crystal  symmetry  theory  remark  result
Cs2SnIrO6  P-3m1, #164  r2SCAN meta-GGA  the magnetic order is undecided  maximum local moment m_max 0.88 μ_B; magnetic polarization J 0.13 T; magnitude of the spin polarisation of the Fermi-level density of states 79 %; energy gain of the FM state over the most stable alternative spin configuration 0.3 meV per magnetic atom
Ti2CuZn  Fm-3m, #225  r2SCAN meta-GGA  -  maximum local moment m_max 0.59 μ_B; magnetic polarization J 0.31 T; magnitude of the spin polarisation of the Fermi-level density of states 15 %; energy gain of the FM state over the most stable alternative spin configuration 7 meV per magnetic atom
Ag3Fe4O8  C2/m, #12  r2SCAN+U  the magnetic order is undecided  maximum local moment m_max 3.98 μ_B; magnetic polarization J 0.05 T; magnitude of the spin polarisation of the Fermi-level density of states 38 %; energy gain of the FM state over the most stable alternative spin configuration -20 meV per magnetic atom
NaNiTiCl7  C2/m, #12  DFT (PBE)  -  maximum local moment m_max 1.44 μ_B; magnetic polarization J 0.04 T; energy gain of the FM state over the most stable alternative spin configuration 5 meV per magnetic atom
VCr2P3  P6_3/mmc, #194  r2SCAN meta-GGA  -  maximum local moment m_max 2.39 μ_B; magnetic polarization J 0.00 T; magnitude of the spin polarisation of the Fermi-level density of states 0.0 %; energy gain of the FM state over the most stable alternative spin configuration -88 meV per magnetic atom
Mn(AsF6)F2  Imm2, #44  r2SCAN+U+rVV10  -  maximum local moment m_max 3.13 μ_B; magnetic polarization J 0.00 T; energy gain of the FM state over the most stable alternative spin configuration -2 meV per magnetic atom
LuTiO2  Fm-3m, #225  r2SCAN meta-GGA  -  maximum local moment m_max 0.76 μ_B; magnetic polarization J 0.27 T; magnitude of the spin polarisation of the Fermi-level density of states 100 %; energy gain of the FM state over the most stable alternative spin configuration 5 meV per magnetic atom
Sr5Mn3As2F10  Cm  r2SCAN+U  the magnetic order is undecided  maximum local moment m_max 4.22 μ_B; magnetic polarization J 0.17 T; energy gain of the FM state over the most stable alternative spin configuration -256.1 meV per magnetic atom